DFT results

Compound & Case & Functional & Remark & E$_{B}$(Ru 3d5/2) − E$_{B}$(substrate Ru 3d5/2) [eV] & Ru 3d5/2 BE shift from the substrate line (initial-state part only) [eV] & Relaxation contribution to the Ru 3d5/2 chemical shift with respect to the substrate peak [eV] \\
\hline
clean RuAl(110) slab & surface Ru atom (bonded to 6 Al and 4 Ru, and to Hf and I of the adsorbate; 0.1 Å above the adsorbate-free surface's top heavy atom; one of 2 alike) beside intact adsorbed HfI4, adsorbed at an areal density of 1.00/nm² & r²SCAN ΔSCF on r²SCAN+rVV10 geometries & its lab check passed, but had no case like this; partly dissociated, with a bond stretched by over 18% & 0.36 & 0.29 & 0.07 \\